First-principles data

PtPd₃Ge₂Si₂ (P4mm) by PET-OMat-S (machine-learned potential) => elastic tensor component C44 57.61 GPa, VRH Poisson's ratio 0.370